## ordered LiAl0.5Ga0.5I4 (C2), +1.5% strain along [001], no Poisson relaxation
HSE06 results
theoretical E_gap: 3.8 eV

## FeNb5 (P4/mmm)
HSE06 results
ΔH_f: 0.1 eV atom⁻¹